Q: What does DFT-r2SCAN give for Li₅AmO₅ (C2/m, #12)?
A: The electron mass (along b) is 2.0 m_e and the electron mass (at 10° from the normal to the ab plane) is 19 m_e.